{"formula": "Au6In2Sn(100) surface", "sg": "C2/m", "case": "6.5 Å film", "xc": "DFT-HSE06", "remark": "doubtful: it includes the strain energy of another functional's geometry", "surface energy γ [J m⁻²]": 0.75}
{"formula": "Fe3As(111) surface", "sg": "Pm-3m", "case": "4.1 Å film", "xc": "MS-B86bl", "calculated electronic band gap [eV]": 0.00}
{"formula": "SnSi9", "sg": "I-4", "case": "neutral Sn vacancy, 40-atom cell", "xc": "mTASK", "net spin magnetization integrated over the cell [Bohr magnetons]": 2, "largest atomic spin magnetic moment [Bohr magnetons]": 0.189}
{"formula": "SrRhNiGa2(100) surface", "sg": "I-4m2", "case": "4.1 Å film", "xc": "DFT-PBEsol", "E_vac − E_F [eV]": 3.60}